formula & case & method & remark & result \\
\hline
trisilylamine adsorbed on Ru(0001), with a full layer of H in fcc hollows & molecular adsorption, coverage 0.99 nm⁻² & rev-vdW-DF2 & not checked against measurements & adsorption energy, defined as E(adsorbate/surface) − E(surface) − E(free adsorbate) -0.52 eV \\
the gas-phase ion-pair formation e⁻ + V(SH) → V⁺ + SH⁻ + e⁻ & - & CCSD(T)//ωB97X-D3(BJ) & not checked against measurements & reaction threshold energy from thermochemistry at 0 K 7.66 eV \\
non-polar orthorhombic (Pbcn) HfO2 with Mo on 6.25% of the cation sites and compensating vacancies on 3.12% of the cation sites & stress-free, one quasi-random Hf29Mo2O64 cell & r²SCAN+rVV10 & not checked against measurements & shortest lattice parameter of the pseudocubic cell 4.947 Å; intermediate-length cell edge in the pseudocubic setting 5.133 Å; pseudocubic long-axis length 5.589 Å \\
wurtzite GaN alloyed with Sc at 25% of the cation sites & film orientation (0001), biaxial strain +3%, one Ga$_{36}$Sc$_{12}$N$_{48}$ SQS, switching path: uniform, via layered hexagonal & DFT-PBEsol & - & P$_{sp}$ (half the switching charge along c) 106.7 μC/cm2 \\
an O vacancy with added N near the interface of amorphous HfO2 on amorphous In2O3 & 5.4 Å into the amorphous HfO2 from interface 1 & DFT-HSE06 & one site in one model; a nearby site is lower; a lower state of another sort isn't counted; a lower structure may be missing; not checked against measurements & binding energy of N relative to a free N atom (positive if bound), Fermi level at the CBM of amorphous In$_{2}$O$_{3}$ 3.68 eV \\
4H-SiC (P63mc) at a substitutional N doping level of 3.8×10²⁰/cm³ (0.781% of C lattice sites) & periodic array of neutral dopants, site beside 4 Si (hexagonal), at the undoped r2SCAN lattice, site symmetry 3m & DFT-r2SCAN & not checked against measurements; another form is close in energy, and other methods may prefer it & strain along the c axis if the cell were allowed to relax -0.030 %; lattice strain perpendicular to the c axis upon cell relaxation -0.026 %; dopant-induced linear strain normalized to dopant density -0.72 Å³; computed energy gap change attributable purely to doping-induced lattice strain 0.000 eV \\
CH$_{2}$CCCHCHC on Ni/Si-terminated NiSi(111) & - & rev-vdW-DF2 & - & net charge of the adsorbed species by Bader analysis -3.40 e; ΔΦ (after minus before adsorption) at one adsorbate per 1.16 nm² -0.50 eV; upper end of the adsorbate's harmonic vibrational spectrum 3053 1/cm \\
amorphous ternary oxide containing indium and zinc in a mole ratio of 2 to 1 & In atom (with a share of the trapped electrons; neighbours O at 2.12, 2.24, 2.31 and 2.32 Å; nearest metal In at 3.04 Å; 1.41 Å from the defect) at an O vacancy (charge 0; the missing O was bonded to 3 In; nearest metals In at 1.4 Å, In at 2.1 Å, In at 2.4 Å, In at 3.3 Å and In at 3.3 Å) & DFT-r2SCAN & a learned potential made the glass & change in s-orbital occupation in the atomic sphere relative to the same atom in the defect-free structure 0.18 \\